Computed values

1. β-Si3N4(0001) with 6.0 NH2 and 6.0 NH per nm², band of the symmetric N-H stretch of NH2 bonded to Si (one mode per cell) at the reacting site after the step N-H* + Hf(NEtMe)4 → N-Hf(NEtMe)3* + HNEtMe, 1.5 nm² cell: DFT (PBEsol) (remark: the product may have lower forms) mean bond length ⟨r⟩ of the stretching bonds 1.024 Å
2. α-cristobalite SiO2(101) with 4.9 single silanols per nm², band of the antisymmetric Hf-O stretch of O bonded to C and Hf (one mode per cell) at the reacting site after the step O-Hf(OMe)3* → O-HfH(OMe)2* + H2C=O (earlier: Hf(OMe)4 monomer binds at O-H and loses OMe as MeOH), 1.6 nm² cell: DFT (PBEsol) (remark: another conformer than in r2SCAN+rVV10; the product may have lower forms) mean bond length ⟨r⟩ of the stretching bonds 2.008 Å
3. a-InGaZnO4 (6.9 OH/nm²), band of the Si-O stretch of O bonded to Ga and Si (mixed with the Ga-O stretch of O bonded to Ga and Si; 2 modes per cell) at the reacting site after the step O-H* + O-SiMe2(NMe2)* → (O)2SiMe2* + HNMe2 (earlier: SiMe2(NMe2)2 binds at O-H and loses NMe2 as HNMe2), simulation cell of 1.2 nm²: DFT (PBEsol) (remark: one small patch, and a learned potential made the glass; the product may have lower forms) mean bond length ⟨r⟩ of the stretching bonds 1.649 Å
4. H/Si(110) (H-capped everywhere but the reacting site), band of the antisymmetric C-H stretch of CH3 bonded to Ga (4 modes per cell) at the reacting site after the step Ga(CH3)3(g) → Ga(CH3)2* + CH3* (at two bonded surface atoms (bare Si and bare Si)), simulation cell of 1.3 nm²: rev-vdW-DF2 (remark: the product may have lower forms) mean bond length ⟨r⟩ of the stretching bonds 1.101 Å